Computed values

When a two-dimensional structure of ordered GeS0.5Se0.5 (space group Pmc21) (3L) is calculated with HSE06 (remark: doubtful), the electron affinity (EA) is 3.21 eV.
We ran PBE on A-type Y2O3 and found that its calculated Eg^dir is 4.439 eV. When Y2O3 (cubic, Ia-3) is measured, the band gap is 5.6 eV.
When the CoNiSi2 (010) surface (space group Pmc21) (t_film = 5.7 Å) is calculated with PBEsol, the specific surface energy is 3.34 J/m2.
We ran revPBE on the L12 Fe3Pd (111) surface (t_film = 8.6 Å) and found that its net spin moment is 2.20 μB per atom.
When the ordered W0.5Mo0.5Si2 (010) surface (space group Cmmm) (t_film = 3.9 Å) is calculated with SevenNet-l3i5 (machine-learned potential), the specific surface energy is 1.21 J/m2.
When a sheet of ZrTe2 (space group P-3m1) (1 layer) is calculated with PBE+D3(BJ), the E_vac − EF is 4.84 eV.
When As substituting for Ge (site 4 of 5) in Sn3Ge5 (space group Pmc21) (10% As) is calculated with PBE, the near-Fermi-level density of states (DOS, window half-width ≈ 0.4 eV) is 0.186 states/eV per atom.
We ran r2SCAN on As incorporated on the N sublattice (As_N) (next to 6 Hf) in Hf2Ti2AlN3 (space group P63/mmc) (dopant: As, 5.56%) and found that its near-Fermi-level density of states (DOS, window half-width ≈ 0.4 eV) is 0.279 states/eV per atom.